Simulation summary

formula & space group & method & result \\
\hline
Mn2Rh6B & Fm-3m & DFT-r2SCAN & mean Bader basin volume (Mn) 10.6 Å³; mean Bader basin volume (Rh) 15.6 Å³; mean Bader basin volume (B) 5.3 Å³ \\
SnMgSrSe$_4$ & Fdd2 & r²SCAN+rVV10 & mean Bader basin volume (Sr) 20.1 Å³; mean Bader basin volume (Mg) 6.9 Å³; mean Bader basin volume (Sn) 20.1 Å³; mean Bader basin volume (Se) 37.7 Å³ \\